At the r2SCAN meta-GGA level, HfSn2O6 [P-31m] shows a formation energy of -2.42 eV per atom.

According to r2SCAN+U, Li2FeCrO4 [C2/m] has a formation energy of -2.17 eV per atom.

According to r2SCAN+rVV10, Rb2K2O(O2) [Pmmm] has a formation energy of -1.17 eV per atom.

According to r2SCAN+rVV10, CaPt(OH)6 [R3] has a formation energy of -1.34 eV per atom.

At the r2SCAN+U level, ZnCo3O4 [P6_3mc] shows a formation energy of -1.35 eV per atom.

At the DFT (PBE) level, Ca3Mn3SnGe2 [P4/nmm] shows a formation energy of -0.36 eV per atom.

According to r2SCAN meta-GGA, Cs2NiSbAs [Amm2] has a formation energy of -0.50 eV per atom.

At the r2SCAN+U level, BiNiReO6 [Pna2_1] shows a formation energy of -1.61 eV per atom.

At the r2SCAN meta-GGA level, TmAgH [P4/mmm] shows a formation energy of -0.28 eV per atom.

At the vdW-DF3-opt2 level, SrIBr [Pnma] shows a formation energy of -1.96 eV per atom.

At the r2SCAN+U+rVV10 level, WOF4 [P4/n] (nonmagnetic calculation) shows a formation energy of -2.70 eV per atom. When WOF4 (C2/m) is measured, the formation enthalpy is -1394.4 kJ/mol, or -2.4087 eV/atom (298.15 K).

According to r2SCAN+rVV10, NbVO3(OH) [Cc] has a formation energy of -2.40 eV per atom.

At the r2SCAN meta-GGA level, RbGdRu4P4 [P4/mmm] shows a formation energy of -0.93 eV per atom.

At the r2SCAN meta-GGA level, K2PtBr5 [P4/m] shows a formation energy of -1.19 eV per atom.

At the r2SCAN+rVV10 level, CsCuZn2Te3 [P4_2/mmc] shows a formation energy of -0.58 eV per atom.

At the r2SCAN meta-GGA level, Cr2AsP3 [P21] shows a formation energy of -0.37 eV per atom.

According to r2SCAN meta-GGA, Y4PtCd [F-43m] has a formation energy of -0.66 eV per atom.

At the r2SCAN+U level, GaV5O10 [P-1] shows a formation energy of -2.45 eV per atom.

At the r2SCAN+U+rVV10 level, CrF2 [Pbca] shows a formation energy of -2.69 eV per atom. In the lab, CrF2 (P21/c) shows a formation enthalpy of -778 kJ/mol (298 K).

According to r2SCAN meta-GGA, Zr2MnFe3 [R-3m] (nonmagnetic calculation) has a formation energy of 0.19 eV per atom.

At the r2SCAN meta-GGA level, CoSbSe [Pmn2_1] shows a formation energy of -0.30 eV per atom.

According to DFT (PBE), Sr5I2O12 [P1] has a formation energy of -1.82 eV per atom. Experiment gives Sr5I2O12 (phase not stated) a formation enthalpy of -950.1 kcal/mol (298 K).

At the r2SCAN meta-GGA level, Li4Ca2MgSi2N6 [C2/m] shows a formation energy of -1.14 eV per atom.

At the HSE06 hybrid DFT level, BeBrF [Cmc2_1] shows a formation energy of -2.28 eV per atom.